formula & method & TS Al···Cl distance (bond cleavage) [angstrom] & ν_imag of the transition state (magnitude, slab frozen) [1/cm] & net Bader charge on the adsorbate in the activated complex [e] & zero-point energy correction to the forward activation energy [eV] \\
\hline
*Al(CH3)Cl2 → *Al(CH3)Cl + *Cl over Rh(100) & rev-vdW-DF2 & 2.64 & 78 & 0.25 & -0.01 \\